Q: What does DFT-r2SCAN give for Sr on Hf's site next to interstitial F in monoclinic HfO2 (P21/c) (charge -3, atom: F with 3 Hf at 2.21 to 2.82 Å, 7 O at 2.36 to 2.75 Å and 1 Sr at 2.48 Å, part of the defect)?
A: The ground-state Bader charge of F is -0.81 e.